DFT results

NbVCN in P-3m1 | r²SCAN | crystallographic density D_x: 7.09 g cm⁻³ | signed distance to the hull of all other phases (positive above): 104 meV atom⁻¹ | cohesive energy: 6.77 eV per atom | electronic DOS g(E_F): 0.56 per eV per atom
KFe2S4 in I4/m | r²SCAN+rVV10 | crystallographic density D_x: 2.94 g cm⁻³ | signed distance to the hull of all other phases (positive above): 127 meV atom⁻¹ | cohesive energy: 4.00 eV per atom | electronic DOS g(E_F): 0.52 per eV per atom